## Nb2Pt3 in No. 139
PET-OMAD-S (machine-learned potential) results
formation energy from the elements: -0.61 eV atom⁻¹

## InGeP in No. 8
r2SCAN results
lowest optical phonon frequency at Γ (imaginary shown as negative): 40.41 cm-1

## NiAu8In5 in Amm2
r2SCAN results
formation energy from the elements: -0.10 eV atom⁻¹

## CsYHgSe3 in No. 63
vdW-DF-C09 results
computed minimum vertical band gap: 1.504 eV
experiment: band gap = 2.54 eV (orthorhombic, single crystal, (001) face, measured on (001) crystal face)

## Ni5Ge in No. 12, +1% isotropic strain within the (100) plane
r2SCAN results
atomic volume: 11.0 Å3/atom

## Au3Cu3Ga2 in No. 47
WC results
DOS within ~0.2 eV of E_F: 0.291 states/eV per atom

## PbGeO4 in No. 65
SevenNet-0 (machine-learned potential) results
arithmetic mean of the Voigt and Reuss shear moduli: 61.04 GPa
Hill-averaged Young's modulus: 160.2 GPa
Poisson's ratio from the Hill-averaged bulk and shear moduli: 0.312
polycrystalline P-wave velocity: 5.330 km s⁻¹
polycrystalline transverse sound velocity: 2.785 km s⁻¹
Debye characteristic temperature from elastic data: 404.1 K

## UCuBi2 in No. 129
PBEsol results
remark: not the ground state
elastic modulus C13: 58.03 GPa
elastic modulus C33: 106.8 GPa
elastic modulus C44: 43.05 GPa
largest local spin magnetic moment μ_spin: 2.206 μ_B
Poisson's ratio from the Hill-averaged bulk and shear moduli: 0.328
polycrystalline P-wave velocity: 3.102 km s⁻¹